DFT results

We ran r2SCAN on CsCdAs (space group P4/nmm) and found that its volume is 32.0 Å^3/atom. When LuBr2Cl (space group P1) is calculated with optB88-vdW, the B_0 is 13 GPa. We ran HLE16 on Be3Cd2Zn2Te7 (space group R3m) and found that its electron band mass is 0.20 m_e. We ran optB88-vdW on tetragonal Ni5Cu (space group P4/mmm, #123) and found that its volume is 11.0 Å^3/atom.